BaIr (P63/mmc), neutral C interstitial, 32-atom cell, Ba-rich; HSE06 (remark: doubtful: it includes the strain energy of another functional's geometry); E_f 1.03 eV
MgCu3Zn9 (P-1, No. 2), neutral Mg antisite on the Cu site (next to 2 Cu and 8 Zn), 26-atom host supercell, chemical potentials taken from the elemental phases; LDA (remark: doubtful: it includes the strain energy of another functional's geometry); E_f 0.63 eV
NiSbAs (Pmn21, No. 31), neutral Sb antisite on the Ni site, 24-atom host supercell, chemical potentials taken from the elemental phases; MACE-MPA-0 (machine-learned potential); E_f 2.22 eV
SrScCuTe3 (Cmcm), neutral Cu vacancy, 36-atom cell, from the pure elements; LDA (remark: doubtful: it includes the strain energy of another functional's geometry); E_f 0.39 eV
Nb14RuPt (Cmmm, No. 65), neutral Pt antisite on the Nb site (site 2 of 6), 32-atom host supercell, chemical potentials taken from the elemental phases; r2SCAN; E_f -1.67 eV
TiNbW2N4 (Pmm2, No. 25), neutral vacancy on the W sublattice (site 2 of 2), 32-atom host supercell, chemical potentials taken from the elemental phases; r2SCAN+rVV10 (remark: doubtful: it includes the strain energy of another functional's geometry); E_f -1.16 eV
Ga6As5Sb (Pm, No. 6), neutral vacancy on the Ga sublattice (site 6 of 6), 48-atom host supercell, chemical potentials taken from the elemental phases; r2SCAN (remark: doubtful); E_f 3.10 eV
MoSi7C8 (I-4m2, No. 119), neutral vacancy on the C sublattice (next to 1 Mo and 3 Si), 32-atom host supercell, chemical potentials taken from the elemental phases; PBEsol; E_f 0.94 eV
Zr2PtPdGa2 (P-6m2, No. 187), neutral Pt antisite on the Zr site, 36-atom host supercell, chemical potentials taken from the elemental phases; PET-OMat-S (machine-learned potential); E_f 1.17 eV
BaGe3Se4 (Pm, No. 6), neutral vacancy on the Se sublattice (site 2 of 4), 32-atom host supercell, chemical potentials taken from the elemental phases; PBEsol; E_f 2.21 eV
Na2TlBiI6 (R3), neutral Tl-on-Na antisite (site 2 of 2), 30-atom cell, from the pure elements; SevenNet-l3i5 (machine-learned potential); E_f 1.14 eV
ScCu2O4 (I41/a, No. 88), neutral vacancy on the Sc sublattice, 28-atom host supercell, chemical potentials taken from the elemental phases; MACE-MPA-0 (machine-learned potential); E_f 10.37 eV
In3BN4 (P-43m), neutral In vacancy, 64-atom cell, from the pure elements; r2SCAN; E_f 5.15 eV
SnGeSi4N8 (I-4, No. 82), neutral Ge antisite on the Si site, 28-atom host supercell, chemical potentials taken from the elemental phases; SevenNet-0 (machine-learned potential); E_f 2.34 eV
TiAg2Al9 (P4/mmm, No. 123), neutral vacancy on the Ag sublattice, 48-atom host supercell, chemical potentials taken from the elemental phases; PET-OMAD-S (machine-learned potential); E_f 0.33 eV
ZnMoN2 (P63mc, No. 186), neutral vacancy on the Mo sublattice, 32-atom host supercell, chemical potentials taken from the elemental phases; PBEsol; E_f 7.25 eV
Li2MgGeS4 (I-4, No. 82), neutral vacancy on the S sublattice, 32-atom host supercell, chemical potentials taken from the elemental phases; r2SCAN; E_f 2.61 eV
Ag12InSn3 (P4/mmm), neutral Sn vacancy (site 1 of 2), 32-atom cell, from the pure elements; SCAN (remark: doubtful: it includes the strain energy of another functional's geometry); E_f 0.68 eV
Mg3Pd4In2 (P-3m1, No. 164), neutral Pd antisite on the In site, 36-atom host supercell, chemical potentials taken from the elemental phases; r2SCAN; E_f 0.57 eV
Sc8C3NS3 (R-3m, No. 166), neutral interstitial S, 30-atom host supercell, chemical potentials taken from the elemental phases; PBEsol; E_f -4.19 eV
TiPdGe (P-6m2, No. 187), neutral Ti antisite on the Ge site, 36-atom host supercell, chemical potentials taken from the elemental phases; optPBE-vdW (remark: doubtful: it includes the strain energy of another functional's geometry); E_f 1.50 eV
Sc3Zn2Ga (P4/mmm, No. 123), neutral Sc antisite on the Zn site, 24-atom host supercell, chemical potentials taken from the elemental phases; r2SCAN; E_f 1.90 eV
InSiS3, neutral Si antisite on the In site in a sheet, 30-atom host supercell, chemical potentials taken from the elemental phases; LDA (remark: doubtful: it includes the strain energy of another functional's geometry); E_f 1.18 eV
LiCaCl3 (R3c, No. 161), neutral Li antisite on the Ca site, 40-atom host supercell, chemical potentials taken from the elemental phases; SevenNet-l3i5 (machine-learned potential); E_f 3.22 eV
Sc3PdAg3O8 (C2/m, No. 12), neutral vacancy on the O sublattice (next to 1 Ag, 1 Pd and 2 Sc), 30-atom host supercell, chemical potentials taken from the elemental phases; HSE06 (remark: doubtful: it includes the strain energy of another functional's geometry); E_f 1.80 eV
Y4PdGa12 (Im-3m, No. 229), neutral vacancy on the Y sublattice, 34-atom host supercell, chemical potentials taken from the elemental phases; SevenNet-l3i5 (machine-learned potential); E_f 2.73 eV
calcium sulfate (CaSO4) (I41/a, No. 88), neutral vacancy on the S sublattice, 24-atom host supercell, chemical potentials taken from the elemental phases; LDA (remark: doubtful: it includes the strain energy of another functional's geometry); E_f 9.91 eV
Ga5NPAs3 (Cm, No. 8), neutral vacancy on the Ga sublattice (site 2 of 5), 30-atom host supercell, chemical potentials taken from the elemental phases; r2SCAN; E_f 3.85 eV
Zr4GaC3 (P63/mmc), neutral Ga-on-Zr antisite (6-fold site), 48-atom cell, from the pure elements; LDA (remark: doubtful: it includes the strain energy of another functional's geometry); E_f 5.68 eV
NbCo9Al2 (P4/mmm, No. 123), neutral Nb antisite on the Al site, 48-atom host supercell, chemical potentials taken from the elemental phases; PBEsol; E_f 0.18 eV
Ba3CaFe2O9 (P-3m1), neutral Ca-on-Fe antisite, 30-atom cell, from the pure elements; r2SCAN; E_f 1.87 eV
Hf3TiSe8, neutral vacancy on the Hf sublattice (site 2 of 2) in a sheet, 36-atom host supercell, chemical potentials taken from the elemental phases; HSE06 (remark: doubtful: it includes the strain energy of another functional's geometry); E_f 9.00 eV